Crystal  Space group  Case  Method  Remark  Result
FeRhCoGa  F$\bar{4}$3m  (1 1 0) face, t$_{film}$ = 4.1 Å  optPBE-vdW  -  work function 4.83 eV
CaGa$_{2}$As$_{2}$O$_{7}$  R32  -  HSE06+BSE  -  binding energy of the lowest direct exciton 1.086 eV; energy of the lowest bright exciton 4.365 eV; refractive index at 589 nm with excitons 1.918
BaRhPd2Ga4  R-3m  (11-20) surface, 8.5 Å film  r²SCAN  -  work function 3.74 eV
Sn$_{4}$S$_{3}$Se$_{2}$Te$_{3}$  P3m1  V$_\text{S}^{0}$ (site 1 of 3), 36 atoms per supercell  r²SCAN+D3(BJ)  -  density of states within about 0.4 eV of the Fermi level 0.223 states/eV per atom
ScVFe$_{4}$  F$\bar{4}$3m  -  r²SCAN+rVV10  doubtful  density of states within about 0.4 eV of the Fermi level 0.737 states/eV per atom; spin polarisation near the Fermi level -37.99 %; largest spin moment on one atom 2.607 μB
Fe$_{13}$Ge$_{3}$  Pm$\bar{3}$m  Pd$_\text{Ge}$, site fraction 1/6  PBEsol  -  density of states within about 0.4 eV of the Fermi level 0.974 states/eV per atom; spin polarisation near the Fermi level -14.08 %; net spin moment of the cell 53.38 μB; largest spin moment on one atom 2.471 μB
fluorite-type platinum dialuminide  Fm$\bar{3}$m  Mn$_\text{Al}$, site fraction 1/16  r²SCAN+rVV10  -  density of states within about 0.4 eV of the Fermi level 0.385 states/eV per atom; spin polarisation near the Fermi level -3.32 %; net spin moment of the cell 4.253 μB; largest spin moment on one atom 4.056 μB
Sc2NbZn  P4/mmm  -  BLYP  doubtful: it includes the strain energy of another functional's geometry  formation energy -0.13 eV/atom
ordered Mg$_{0.2}$Zn$_{0.8}$Zr  P4/mmm  (1 0 1) face, t$_{film}$ = 9.7 Å  r²SCAN+SOC  -  calculated band gap 0.00 eV
Hf5C4N  -  (100) film, about 11 Å thick ({310} on the underlying cubic axes)  PBEsol  -  lattice constant a 4.586 Å; lattice constant b 7.257 Å; mean distance to the nearest neighbour 2.202 Å; height between the outermost atoms 10.11 Å
YCo$_{2}$In  Pmma  Ag$_\text{In}$, site fraction 1/8  r²SCAN  -  density of states within about 0.4 eV of the Fermi level 0.652 states/eV per atom; spin polarisation near the Fermi level -30.10 %; largest spin moment on one atom 1.934 μB
La$_{3}$Cu$_{2}$Sn$_{2}$  Immm  (1 0 0) face, t$_{film}$ = 4.4 Å  r²SCAN  -  density of states within about 0.2 eV of the Fermi level 0.616 states/eV per atom; spin polarisation near the Fermi level 45.13 %; largest spin moment on one atom 0.076 μB
CoPd$_{7}$  C2/m  -  r²SCAN  -  lattice constant a 5.464 Å; lattice constant b 5.463 Å; lattice constant c 8.291 Å
LiNbO3-type zinc metatitanate  R3c  Gd$_\text{Ti}$, site fraction 1/8  PBEsol  -  lattice constant a 5.114 Å; lattice constant c 13.94 Å; mean distance from the doped site to its 3 nearest neighbours 2.163 Å; change in volume per atom 3.373 %
Ba$_{2}$Sr$_{2}$TiCoO$_{8}$  Amm2  -  PBEsol  -  magnetic moment 0.07 μB/atom
ordered Mg$_{0.5}$Zn$_{0.5}$O  Pmm2  V$_\text{O}^{0}$ (site 2 of 6), 32-atom cell, chemical potentials of the pure elements  r²SCAN  -  formation energy 4.65 eV
La$_{2}$PtAl  R3m  (11$\bar{2}$0) face, t$_{film}$ = 6.8 Å  HSE06  doubtful: it includes the strain energy of another functional's geometry  surface energy 1.08 J/m2
TaNb$_{2}$Mo$_{5}$  I4/mmm  (1 0 0) face, t$_{film}$ = 6.7 Å  PBEsol  -  calculated band gap 0.00 eV
PtV2Te6  -  sheet  PBEsol  -  density of states within about 0.4 eV of the Fermi level 0.616 states/eV per atom; spin polarisation near the Fermi level -16.40 %; largest spin moment on one atom 0.592 μB
AgHg$_{2}$GaSe$_{4}$  Ama2  -  MS0  doubtful: it includes the strain energy of another functional's geometry  formation energy -0.32 eV/atom
Nb$_{2}$S  C2/m  N$_\text{S}$ (site 1 of 2), site fraction 1/12  GFN1-xTB (tight binding)  -  density of states within about 0.4 eV of the Fermi level 1.560 states/eV per atom
V$_{6}$Zn$_{2}$N  P4/mmm  -  PBEsol+DMFT  -  calculated band gap 0.00 eV
Ga$_{2}$BP$_{3}$  P3m1  V$_\text{P}^{0}$ (next to 3 B and 1 Ga), 24-atom cell, chemical potentials of the pure elements  HSE06  doubtful: it includes the strain energy of another functional's geometry  formation energy 2.46 eV
MoFe$_{4}$  I4/mmm  -  PBEsol+SOC  -  density of states within about 0.2 eV of the Fermi level 0.720 states/eV per atom; largest spin moment on one atom 2.459 μB; largest orbital moment on one atom, in size 0.055 μB